When tetragonal TaMoRu₃Co₃ (space group P4̄m2) (+2.25% shear deformation between [100] and [001]) is calculated with WC, the N(E) within ~0.2 eV of E<sub>F</sub> is 0.934 states/eV per atom.